Simulation summary

DFT-PBE run on tantalum pentoxide (Ta2O5) (Cmmm), (010) face, 19.4 Å thick layer finished: electron affinity = 4.5 eV [experiment: Ta2O5 (phase not stated): electron affinity = 3.2 eV]
r2SCAN+D4 run on ordered AlSe0.5S0.5 (R3m), freestanding sheet, 1-layer-thick film finished: electron affinity = 3.9 eV